Crystal; Space group; Functional; Remark; Longest Fe–neighbour distance in the first coordination sphere [Å]
TiFe2Co2Au; Imm2; DFT (r2SCAN); doubtful; 2.429